Calculated properties

Crystal; Symmetry; Case; Method; Remark; Result
amorphous Si3N4 with 4.3 NH2 and 4.3 NH per nm²; -; reaction W(CO)6 → WC6O6* (in which the surface's Si-N bond parts), 1.16 nm² cell, gas at 10 Pa; transition-state theory on HSE06-D3(BJ)//r2SCAN+rVV10; "r2SCAN+rVV10 missed its lab check on sticking probabilities; its edge-sharing tetrahedra may be unusually reactive; one patch of a glass that a learned potential made; the slab has a lower form"; log10 of the rate constant of the reaction from the adsorbed state in s⁻¹ (250 °C) -0.1
4H-SiC(0001), with one OH on each top Si atom; -; "C atom (in C3H9Si; bonded to 3 H and Si; one of 3 alike) of the adsorbed product of the step O-H* + SiMe3(NMe2) → O-SiMe3* + HNMe2, coverage 1.02 per nm²"; r2SCAN ΔSCF on r2SCAN+rVV10 geometries; "not checked against measurements; an idealized termination; the product may have lower forms"; "core-level C 1s binding-energy shift (relative to C bonded to 3 H and Si in gaseous SiMe3(NMe2)) -0.78 eV; initial-state part of the C 1s shift (relative to C bonded to 3 H and Si in gaseous SiMe3(NMe2)) 0.29 eV; final-state (screening) part of the C 1s shift (relative to C bonded to 3 H and Si in gaseous SiMe3(NMe2)) -1.07 eV"
clean Ru(0001) surface; -; "reaction HfCp(OMe)3 → Hf(C5H5)(OMe)2* + OMe* (HfCp(OMe)3 = (cyclopentadienyl)trimethoxohafnium) at a full inhibitor layer of butanethiol (bound by BuSH → C4H9S* + ½ H2; 5.7 per nm²), 1.57 nm² cell"; rev-vdW-DF2//r2SCAN+rVV10; "not checked against measurements; a structure isn't fully relaxed; from a constrained structure, not a true saddle"; "transition-state energy (relative to the separated reactants) 6.47 eV; activation barrier (from the adsorbed state) 6.92 eV; shift of the transition-state energy by the inhibitor (inhibited less uninhibited surface, each at its best site) 8.32 eV"
cubic intermetallic LiPtIn2; Fm-3m; r2SCAN structure; r2SCAN + spin-orbit coupling; -; mean Fermi velocity 11.7 ×10⁵ m/s
baddeleyite-type (P21/c) ZrO2 with 1.56% of O sites left empty and no charge compensation of the vacancies; -; clamped to the polar phase's (111) plane at +2% biaxial strain, in its own lowest orientation, Zr32O63 cell; r2SCAN+rVV10; -; "mean Born effective charge of Zr 5.28 e; mean Born effective charge of O -2.68 e"
glassy InGaZnO4; -; "O atom (bonded to 3 Ga; 3.32 Å from the defect) at an O vacancy (charge 0; the missing O was bonded to 1 In, 1 Ga and 2 Zn; nearest metals In at 1.7 Å, Zn at 1.9 Å, Zn at 2.1 Å, Ga at 2.6 Å and In at 3.3 Å)"; HSE06 on r2SCAN geometries; "such values missed their lab check; a learned potential made the glass"; quadrupole coupling C_Q of ¹⁷O 5.20 MHz
orthorhombic (Pca2_1) HfO2(111) ferroelectric capacitor with N-terminated WN(0001) electrodes at zero bias; -; 6 cation planes thick, NiAs-type WN strained to fit the film, abrupt single-domain model, polarization counted from cubic fluorite, at the interface that the polarization points away from; r2SCAN+rVV10; "not checked against measurements; the electrode is strained by up to 5.0%; an electrode reconstructed"; "distance from the film's outermost cations to the electrode's first plane 3.57 Å; buckling of the electrode's first plane 0.11 Å; Bader charge of the nearer half of the electrode 0.96 e/nm²; mean Bader charge of the film's outermost O -1.27 e; greatest height of the film's O beyond its outermost cations 1.16 Å"
Na_Li point defect in R3c LiNbO3, located at the 180° domain wall with wall plane (11-20); -; the Y wall, charge 0, defect at (0.25, 0.25, 0.25) of the non-polar parent's rhombohedral cell, one defect per 82 Å² of wall; PBEsol on r2SCAN+rVV10 geometries; not checked against measurements; "barrier for the wall to step through the defect (easier direction) 0.121 eV; barrier for the wall to step through the defect (harder direction) 0.171 eV; highest overall climb for the wall to pass the defect (easier direction) 0.196 eV; highest overall climb for the wall to pass the defect (harder direction) 0.215 eV; barrier for the same area of wall without the defect 0.172 eV"
a-SiO2 (4.1 OH/nm²); -; "F atom (in F3W; bonded to W; accepting an H bond from O; one of 3 alike) of the adsorbed product of the step O-H* + (O)2WF4* → (O)3WF3* + HF (earlier: WF6 binds at O-H and loses F as HF, then the grafted group loses F as HF to another O-H), coverage 0.69 per nm²"; HSE06 ΔSCF on r2SCAN+rVV10 geometries; "its lab check passed, but had no case like this; one small patch, and a learned potential made the glass; the surface is metastable, as it has a lower form; the product may have lower forms"; core-level F 1s binding energy (from the vacuum level of the adsorbate-free surface, calibrated to one measured line) 691.64 eV
the reaction Si3H8* → SiH3SiH2SiH2* + H* on Si-terminated CoSi2(111) precovered with 16.1 Si per nm²; -; 1.12 nm² cell; harmonic transition-state theory on RPBE//rev-vdW-DF2; -; "log10 of the backward rate constant in s⁻¹ (300 °C, per site at unit coverages) 0.4; log10 of the reaction probability per collision from the gas (300 °C) -12.7"
SiH3CH3* on the Si-terminated RhSi(011) surface (MnP structure type, axes b < a < c); -; -; detailed balance with unit sticking on optB88-vdW//rev-vdW-DF2; the same calculation in rev-vdW-DF2 missed its lab check on binding energies; "log10 of the desorption rate constant in s⁻¹ (200 °C) 11.1; log10 of the desorption rate constant in s⁻¹ (300 °C) 11.8; log10 of the desorption rate constant in s⁻¹ (400 °C) 12.3"
gas-phase dissociative ionization e⁻ + HfCpBr2 → HfCpBr + Br⁺ + 2 e⁻; -; -; r2SCAN-D4//ωB97X-D3(BJ); "not checked against measurements; a ground state's spin is unsure"; thermochemical threshold energy at 0 K 16.54 eV
interfacial Cl in the Rh(111)/Ta-TaN(0001) coincidence interface (Ta-terminated TaN, WC structure type); -; most stable site, one solute atom per 1.00 nm², matched at 16:13 surface cells, rotated by 13.9°, TaN strained by 1.5% and 1.5%; r2SCAN meta-GGA; an idealized interface, with no sites tried inside the TaN; "shortest Cl-Rh distance from the solute 2.39 Å; Bader charge of the Cl solute -0.43 e; Voronoi volume of the Cl solute 14.8 Å³"
acid dissociation [Cu(C2HO4)(H2O)2] ⇌ [Cu(C2O4)(H2O)]⁻ + H2O + H⁺ in aqueous solution; -; ligand, in any protonation state: oxalate; LC-ωPBE-D3(BJ)/SMD//B3LYP-D4 with no outer waters and a literature proton hydration energy; "the same calculation in ωB97M-V/SMD missed its lab check; the method's mean absolute error on like measurements is 4.1 log units"; pKa at 25 °C 2.7
the reaction Al(C2H5)Cl2* → Al(C2H5)Cl* + Cl* on Al/Rh-terminated RhAl(110); -; -; optB88-vdW//rev-vdW-DF2; the same calculation in rev-vdW-DF2 missed its lab check; "activation barrier from the adsorbed reactant 0.10 eV; energy of the transition state relative to the gas-phase reactant -1.83 eV"
an isolated pair of neutral Ca and In atoms; -; lowest electronic state found; scalar-relativistic r2SCAN; -; "highest occupied orbital energy (0.25 Å apart) -1.81 eV; highest occupied orbital energy (0.3 Å apart) -3.13 eV; highest occupied orbital energy (0.35 Å apart) -2.97 eV; highest occupied orbital energy (0.4 Å apart) -2.71 eV; highest occupied orbital energy (0.45 Å apart) -2.38 eV; highest occupied orbital energy (0.5 Å apart) -3.29 eV"
gaseous SiCl(OMe)2; -; name: chlorodimethoxosilicon; ωB97M-V without VV10//ωB97X-D3(BJ); -; dipole moment 0.65 D
Cu native-oxide surrogate, Cu2O(100) with 5.6 bridging OH per square nanometer; -; "reaction O-H* + MoCl5 → O-MoCl4* + HCl at a full inhibitor layer of aniline (bound by aniline + OH* → C6H6N* + H2O; 4.2 per nm²), less one molecule per cell,, 1.43 nm² cell"; HSE06-D3(BJ)//r2SCAN+rVV10; "not checked against measurements; an unconfirmed saddle; its electronic state is in doubt"; "transition-state energy (relative to the separated reactants) -0.67 eV; shift of the transition-state energy by the inhibitor (inhibited less uninhibited surface, each at its best site) 1.33 eV"
interfacial C dangling bond (Si₃ back-bonds) at nitrided SiO2 on polar 4H-SiC; -; 1.0 Å into the 4H-SiC from interface 2, the C face, (000-1), of 4H-SiC against nitrided SiO2; HSE06 hybrid DFT; "one site in one model; this method missed its lab check"; isotropic C-13 hyperfine coupling of the atom with the most spin (charge state 0) 108.4 MHz
bare TiN(100) versus amorphous SiO2 with 4.1 OH per nm²; -; "initial uptake of RuO4 after the inhibitor ethanethiol (100 Pa; a layer with a one-molecule gap in each cell wherever it stays), precursor at 10 Pa"; transition-state theory on rev-vdW-DF2//r2SCAN+rVV10 (no better than guessing on published processes); "this method missed its lab check on sticking probabilities; first steps on ideal surfaces, not a film's selectivity; one patch of a glass that a learned potential made; the limits are for a further step that takes 1 s or no time; the slab has a lower form; this approach missed its lab check on selectivity; uptake on TiN(100) is rough"; "lower limit of log10 of the uptake rate on TiN(100) over that on SiO2 (150 °C) 12.2; lower limit of log10 of the uptake rate on TiN(100) over that on SiO2 (250 °C) 10.7; lower limit of log10 of the uptake rate on TiN(100) over that on SiO2 (350 °C) 9.6; upper limit of log10 of the uptake rate on TiN(100) over that on SiO2 (150 °C) 24.7; upper limit of log10 of the uptake rate on TiN(100) over that on SiO2 (250 °C) 23.1; upper limit of log10 of the uptake rate on TiN(100) over that on SiO2 (350 °C) 21.9"
a free-standing (101) film of 6 cation layers cut from rutile (P42/mnm) TiO2; -; bare; HSE06 on r2SCAN+rVV10 geometries; "not checked against measurements; the k-mesh can miss a band edge"; electron affinity (from the bulk band edge, mean of both faces) 4.22 eV
the Σ59 (7-13)[11-2] symmetric tilt grain boundary in diamond-cubic C; -; -; DFT (PBEsol); "not checked against measurements; the cut leaves faces that lie above the crystal's plain ones"; work of separation 7.48 J/m²
gaseous Mo(MeCp)(CO)2⁻; -; singlet, anion of: dicarbonyl(methylcyclopentadienyl)molybdenum; ωB97X-D3(BJ); -; "Hirshfeld charge on the Mo atom 0.26 e; Hirshfeld charge on the methylcyclopentadienyl ligand -0.44 e; Hirshfeld charge on each carbonyl ligand -0.41 e"
W native oxide, modeled as a-WO3 with 4.1 OH/nm²; -; reaction OH* + AcOH → OAc* + H2O (AcOH = acetic acid), 1.46 nm² cell; r2SCAN+rVV10; "this method missed its lab check on barriers; from a constrained structure, not a true saddle; one patch of a glass that a learned potential made"; "activation barrier (from the adsorbed state) 1.20 eV; transition-state energy (relative to the separated reactants) 0.06 eV"
VOCl3 + H2 → VH(OH)Cl3 (addition, gas phase); -; -; ωB97M-V//ωB97X-D3(BJ); not checked against measurements; activation enthalpy at 298 K (from separated reactants, singlet path) 196.1 kJ/mol
Heusler Cu2ZrAl; -; -; LAK; not checked against measurements; "Fermi surface area summed over both spins 24.6 Å⁻²; mean Fermi velocity 7.62 ×10⁵ m/s; density of states at the Fermi level 0.299 states/(eV atom)"
TiSi2; Fddd; Ta on Si's site, with a the shortest axis and c the longest; r2SCAN meta-GGA; -; "relaxation volume (192-site supercell) 8.6 Å³; distance from the defect atom to the nearest Ti atom 2.63 Å; displacement of the Ta defect atom from the center of its site 0.17 Å; Bader charge of the Ta defect atom 0.40 e"
the reaction AlH(Cp)* → AlH* + (Cp)* on Al-terminated γ-TiAl(110); -; -; optB88-vdW//rev-vdW-DF2; this method puts whole depositions too far uphill; reaction energy (each species adsorbed separately) 0.23 eV
Ir(111)-(2×2) with 0.25 ML of O in fcc sites; -; reacted CH2 (split into CH (on Ir and O) and H (on Ir)), coverage 0.98 per nm²; r2SCAN on r2SCAN+rVV10 geometries; other products may be lower; work function with the adsorbate 5.52 eV
amorphous In-Ga mixed oxide with a molar In-to-Ga ratio of 3:1; -; "O atom (bonded to 4 In; 3.71 Å from the defect) at an O vacancy holding one H (charge +1; as H on metal; the missing O was bonded to 3 In and 1 Ga; nearest metals Ga at 1.7 Å, In at 2.2 Å, In at 2.5 Å, Ga at 3.3 Å and In at 3.4 Å)"; r2SCAN meta-GGA; "not checked against measurements; a learned potential made the glass; without the cell's charged background, about 0.2 eV higher per unit of positive charge; with the core hole its sign may differ"; "initial-state O 1s binding-energy shift (relative to its element's mean in the defect-free film) -0.16 eV; initial-state O 1s binding-energy shift (relative to the same atom without the defect) 0.15 eV"
amorphous indium gallium zinc oxide with an atomic ratio of In:Ga:Zn = 10:1:1; -; "In atom (bonded to 6 O; 3.62 Å from the defect) at interstitial H (charge +1; as a hydroxyl; nearest metals Zn at 2.2 Å, In at 2.6 Å, In at 2.7 Å, In at 2.8 Å and In at 2.9 Å)"; r2SCAN meta-GGA; "such values missed their lab check, which had only other elements; a learned potential made the glass"; "quadrupole coupling C_Q of ¹¹⁵In 133 MHz; field-gradient asymmetry η 0.47"
amorphous indium gallium zinc oxide with an atomic ratio of In:Ga:Zn = 1:1:2; -; "O atom (bonded to 3 In and 1 Zn; to 2 In and 1 Zn without the defect; 3.44 Å from the defect) at interstitial H (charge +1; as a hydroxyl; nearest metals Zn at 2.6 Å, In at 2.6 Å, In at 2.8 Å, Zn at 2.8 Å and Ga at 3.0 Å)"; r2SCAN meta-GGA; "such values missed their lab check; a learned potential made the glass"; "quadrupole coupling C_Q of ¹⁷O 2.06 MHz; field-gradient asymmetry η 0.36"